Simulation summary

Calculations on a substitutional manganese impurity at the indium site in bixbyite diindium trioxide (Ia-3) (In site in a shell of 6 O, mean radius 2.19 Å, charge states +1 and 0 with net moments of 3 μB and 4 μB respectively, the +1 state being metastable) with HISS yield a mass-weighted displacement ΔQ between the charge states (+1/0) of 2.66 amu^½ Å and a largest displacement of an atom between the charge states (+1/0) of 0.32 Å. Calculations on vacancy-mediated selenium diffusion on the silicon sublattice in 3C-carborundum (path: the lowest for long-range travel, charge +1) with hybrid DFT (HSE06) (remark: not checked against measurements) yield a migration barrier of 6.75 eV, a migration volume (positive if pressure raises the barrier) of 10.6 Å³, a slope of the migration barrier with tensile biaxial strain in the (001) plane (minimum over orientations) of -304 meV/%, a slope of the migration barrier with tensile biaxial strain in the (001) plane (maximum over orientations) of -62 meV/%, a slope of the migration barrier with tensile strain under uniaxial stress along [110] (minimum over orientations) of -165 meV/% and a slope of the migration barrier with tensile strain under uniaxial stress along [110] (maximum over orientations) of 37 meV/%. Calculations on a pair made of a substitutional scandium impurity at the aluminum site and a substitutional yttrium impurity at the aluminum site in wurtzite aluminium nitride (charge -1, spin 1/2, about C1 symmetry, nucleus: Al with 4 N at 1.83 to 1.91 Å, 3.13 Å from the atom with the most spin) with DD-PBE0 on HSE06 geometries (remark: the isotropic part lacks core polarization) yield an isotropic ²⁷Al hyperfine coupling a of 19.8 MHz and an axial ²⁷Al hyperfine coupling b (A∥ = a + 2b) of 0.90 MHz. Calculations on an O atom (bonded to 3 In and 1 Ga; to 2 In and 1 Ga without the defect; 3.36 Å from the defect) at an O vacancy (charge +2; the missing O was bonded to 4 In; nearest metals In at 2.3 Å, In at 2.3 Å, In at 2.5 Å, In at 2.7 Å and Ga at 3.8 Å) in a-InGaO (In:Ga = 2:1) with LAK on r2SCAN geometries (remark: such values missed their lab check; a learned potential made the glass) yield a quadrupole coupling C_Q of ¹⁷O of 2.78 MHz. With hybrid DFT (HSE06), we obtain for a pair made of a substitutional carbon impurity at the silicon site and a substitutional zirconium impurity at the silicon site in alpha-quartz silicon(IV) oxide (charge +1, spin 1/2, about C1 symmetry, nucleus: O with 2 Si at 1.60 to 1.63 Å, 2.52 Å from the atom with the most spin) a principal ¹⁷O hyperfine value (smallest in size) of 8.64 MHz, a principal ¹⁷O hyperfine value (middle in size) of 8.68 MHz, a principal ¹⁷O hyperfine value (largest in size) of -26.2 MHz and a core-polarization part of the isotropic ¹⁷O hyperfine coupling of 9.47 MHz. With RPBE on r2SCAN geometries, we obtain for a substitutional zinc impurity at the molybdenum site in orthorhombic molybdenum mononitride (Pnma) (Δμi ≤ 0 and vacancy E_f ≥ 0 as the only bounds on the rich limits, no limits from other compounds) (remark: not checked against measurements; the perfect host can distort, which makes this less sure) a solution energy (Mo-rich, Zn from bulk Zn) of 1.43 eV and a solution energy (N-rich, Zn from bulk Zn) of 0.99 eV. With transition-state theory with Eckart tunneling on r2SCAN-D4//ωB97X-D3(BJ), we obtain for the gas-phase reaction (C5H5)Rh(CH2CHCHCH2) + CH3SH → Rh(CH2CHCHCH2)(CH3S) + cyclopentadiene (remark: the same calculation in ωB97M-V missed its lab check on rates; part of the path wasn't followed, so the barrier may be higher) a log10 of the rate constant in cm³ molecule⁻¹ s⁻¹ (100 °C, high-pressure limit) of -25.3, a log10 of the rate constant in cm³ molecule⁻¹ s⁻¹ (200 °C, high-pressure limit) of -22.2, a log10 of the rate constant in cm³ molecule⁻¹ s⁻¹ (300 °C, high-pressure limit) of -20.7 and a log10 of the rate constant in cm³ molecule⁻¹ s⁻¹ (400 °C, high-pressure limit) of -19.7. Calculations on a substitutional cobalt impurity at the hafnium site in hafnon (hafnium(IV) silicate) (charge -3, spin 1, about C2v symmetry, nucleus: Si with 4 O at 1.59 to 1.64 Å, 3.77 Å from the atom with the most spin, mean of 2 alike) with r2SCAN on HSE06 geometries (remark: the isotropic part lacks core polarization) yield an isotropic ²⁹Si hyperfine coupling a of -0.97 MHz and an axial ²⁹Si hyperfine coupling b (A∥ = a + 2b) of -0.34 MHz. Calculations on an O atom (bonded to 3 Al at 1.72 to 1.87 Å; 3.0 Å from the defect's centre; 2.9 Å into the amorphous Al2O3 from the interface at the Ga face (0001) of GaN) at interstitial H (charge -1; 4.2 Å into the amorphous Al2O3 from the interface at the Ga face (0001) of GaN) in a stack of (0001) GaN capped with Al2O3 with PBEsol ΔSCF on HSE06 geometries (remark: atoms' shifts narrowly missed their lab check; one small model of the interface; the glass has partly ordered) yield a core-level O 1s binding-energy shift (relative to the same atom without the defect) of -0.47 eV, an initial-state part of the O 1s shift (relative to the same atom without the defect) of -0.44 eV and a final-state (screening) part of the O 1s shift (relative to the same atom without the defect) of -0.03 eV. With r2SCAN+rVV10, we obtain for an O atom (in C5H7CuO2; bonded to C, and to Al of the surface) of the adsorbed product of the step Cu(acac)2 → Cu(acac)* + acac* on clean Al(111) surface (surface coverage 0.91 nm⁻²) (remark: the product may have lower forms) a bond length O-C of 1.29 Å, a bond length O-Al (to the surface) of 1.86 Å and a height above the adsorbate-free surface's top heavy atom of 2.2 Å. With DFT-PBEsol, we obtain for polar orthorhombic (Pca21) Hf0.5Zr0.5O2 with Sr on 6.25% of the cation sites and Ta on 12.5% of the cation sites (stress-free, one quasi-random Hf13Zr13Ta4Sr2O64 cell) a mean static permittivity (at fixed strain) of 27.6, a static permittivity along the long axis a (at fixed strain) of 22.7, a static permittivity along b (at fixed strain) of 31.6 and a static permittivity along the polar axis c (at fixed strain) of 28.4. With DFT (r2SCAN), we obtain for an O atom (bonded to 2 Ga and 1 Zn; 3.99 Å from the defect) at interstitial H (charge -1; as a hydroxyl; nearest metals Ga at 2.5 Å, Zn at 2.6 Å, Zn at 2.8 Å, Zn at 2.8 Å and Ga at 3.1 Å) in a-GaZnO (Ga:Zn = 1:1) (remark: such values missed their lab check; a learned potential made the glass; metals trap two of the electrons; includes a lasting rearrangement of the glass) a quadrupole coupling C_Q of ¹⁷O of 4.58 MHz and a field-gradient asymmetry η of 0.33. Calculations on an O atom (bonded to 1 In, 2 Ga and 1 Zn; 3.49 Å from the defect) at interstitial H (charge -1; as H on metal; nearest metals Ga at 1.6 Å, Ga at 1.8 Å, Ga at 2.8 Å, In at 3.0 Å and Ga at 3.2 Å) in amorphous indium gallium zinc oxide with an atomic ratio of In:Ga:Zn = 1:2:1 with LAK on r2SCAN geometries (remark: such values missed their lab check; a learned potential made the glass; usually not the lowest form at this charge) yield a quadrupole coupling C_Q of ¹⁷O of -2.16 MHz. Calculations on ferroelectric orthorhombic (Pca2_1) Hf0.5Zr0.5O2(001) sandwiched between ZrN(110) electrodes under short-circuit conditions (cation-ordered monodomain film of 8 cation layers, rocksalt ZrN electrodes strained to the film lattice, sharp interfaces, P relative to cubic fluorite) with LDA on r2SCAN+rVV10 geometries (remark: not checked against measurements; the electrode is strained by up to 6.4%; an electrode reconstructed) yield an out-of-plane electric field in the film (negative if it opposes the polarization) of -1.2 MV/cm. With DD-PBE0 on HSE06 geometries, we obtain for a pair made of a substitutional silver impurity at the zinc site and a substitutional nitrogen impurity at the oxygen site in wurtzite zinc monoxide (charge +3, spin 1/2, about Cs symmetry, nucleus: O with 1 N at 1.23 Å, 1.23 Å from the atom with the most spin) an isotropic ¹⁷O hyperfine coupling a of -30.3 MHz, an axial ¹⁷O hyperfine coupling b (A∥ = a + 2b) of -42.1 MHz, a quadrupole coupling eQVzz/h of ¹⁷O of -6.62 MHz and a net spin on the atom (in its Voronoi cell) of 0.352 electrons. Calculations on an extra F atom in amorphous TaC (mean over cells, without zero-point energy) with RPBE on rescaled r2SCAN geometries (remark: not checked against measurements; a site's energy may be too low, if the glass itself settled; a most stable site has a host atom moved to another place, and a lower one may have been missed; an unconverged hop may be higher; leaves out a cell with no converged saddle; for H in metallic glasses such barriers are mostly above the measured ones; a learned potential made the glass) yield an activation energy of diffusion of 3.13 eV. With PBEsol on HSE06 geometries, we obtain for W on Ge's site in diamond-cubic Ge (Fd-3m) (at the measured lattice, charge -1, spin 1/2, about D2d symmetry, nucleus: Ge with 4 Ge at 2.45 Å, 6.17 Å from the atom with the most spin, mean of 4 alike) a net spin on the atom (in its Voronoi cell) of 0.005 electrons. With DFT (LDA), we obtain for Be/W co-substituted rutile TiO2 (1 Be and 1 W per 16 f.u., each replacing one Ti) (energetically most favorable arrangement found, no external stress, P1 space group, axes of the rutile parent cell with a ≤ b, single-domain fixed-cell response at 0 K) (remark: the same calculation in r2SCAN+rVV10 missed its lab check; the rutile cell is partly reconstructed; the rutile cell can't hold a distortion that may lower it; the cell is polar, so this may be a frozen ferroelectric's response; undoped rutile TiO2 comes out much too soft) a permittivity between fields of ±1 MV/cm (along c) of 132, a polarization induced by 1 MV/cm (along c, in the stiffer sense) of 11.32 μC/cm², an energy density stored at 1 MV/cm (along c, in the stiffer sense) of 5.38 J/cm³, a polarization induced by 1 MV/cm (along c, in the softer sense) of 11.89 μC/cm² and an energy density stored at 1 MV/cm (along c, in the softer sense) of 5.77 J/cm³. With harmonic transition-state theory on rev-vdW-DF2, we obtain for SiH(CH3)3* dissociation to Si(CH3)3* + H* on CH3/Ir(111) with 7.8 CH3 species/nm² (periodic surface cell of 1.03 square nanometres) (remark: this method missed its lab check on clean surfaces' barriers; the barrier may be too high, as the path starts above the reactants' lowest state; the layer rearranges into a higher form than its reference, and a lower one may exist; may be too fast, as any rise to the separated fragments isn't counted) a log10 of the forward rate constant in s⁻¹ (200 °C) of -6.2, a log10 of the forward rate constant in s⁻¹ (300 °C) of -3.5, a log10 of the forward rate constant in s⁻¹ (400 °C) of -1.6 and a log10 of the reaction probability per collision from the gas (300 °C, if the layer doesn't block it) of -16.4. Calculations on one impact of a neutral 50 eV Kr atom on fluorinated monoclinic HfO2(-111), with 18.3 F per nm² (incident along the normal, aimed at a point 0.1 Å from the highest Hf atom, on a line that passes 0.54 Å from F 1.8 Å above the top and 0.10 Å from Hf at the top, slab at 0 K, depths below the host's highest atom, negative above it) with r2SCAN molecular dynamics (remark: one trajectory, not a mean) yield a kinetic energy of the slab (at 226.6 fs) of 12.10 eV and a kinetic energy of the slab (at 433.5 fs) of 10.29 eV. With HSE06 ΔSCF on r2SCAN+rVV10 geometries, we obtain for a C atom (in C8H21N3Ta; bonded to 2 H, N and C; one of 2 alike) of the adsorbed product of the step N-Ta(NtBu)(NEt2)2* + NH3 → N-Ta(NtBu)(NH2)(NEt2)* + HNEt2 (earlier: Ta(NtBu)(NEt2)3 binds at N-H and loses NEt2 as HNEt2) on (0001) face of beta-Si3N4 bearing 6.0 NH2 and 6.0 NH species per square nanometre (surface coverage 0.67 nm⁻²) (remark: its lab check passed, but had no case like this; the product may have lower forms) a core-level C 1s binding energy (from the vacuum level of the adsorbate-free surface, calibrated to one measured line) of 290.13 eV. Calculations on interstitial O2 in a-InGaZnO with In:Ga:Zn = 3:1:1 (averaged over sites bordering voids) with hybrid DFT (HSE06) (remark: a learned potential made the glass; not checked against measurements, and a related check on crystals missed) yield an effective correlation energy U of 0.21 eV. With ωB97M-V/SMD//B3LYP-D4, we obtain for the aqueous cleavage of the Si-O bond of Si(OH)3-OH by water (helped by H2PO4⁻) (1 M etchant, 3 more waters treated explicitly, associative channel) (remark: this method missed its lab check) a Gibbs energy barrier at 25 °C (largest rise from the reactants or any minimum reached first) of 59.4 kJ/mol, a log10 of the Eyring rate per bond in s⁻¹ (25 °C, 1 mol/L of etchant) of 2.4 and a log10 of the second-order Eyring rate constant per bond in L mol⁻¹ s⁻¹ (25 °C, dilute limit) of 2.4. With PBEsol on HSE06 geometries, we obtain for a pair made of a substitutional aluminum impurity at the zirconium site and a substitutional silicon impurity at the hafnium site in hafnium zirconate (Pc) (polar orthorhombic phase, Hf and Zr in alternate (001) planes, charge 0, spin 1/2, about C1 symmetry, nucleus: O with 2 Hf at 2.00 to 2.21 Å and 1 Zr at 2.14 Å, 2.87 Å from the atom with the most spin) (remark: a lower, rearranged state exists) an isotropic ¹⁷O hyperfine coupling a of -3.40 MHz, an axial ¹⁷O hyperfine coupling b (A∥ = a + 2b) of -5.68 MHz, a quadrupole coupling eQVzz/h of ¹⁷O of 1.41 MHz and a net spin on the atom (in its Voronoi cell) of 0.035 electrons.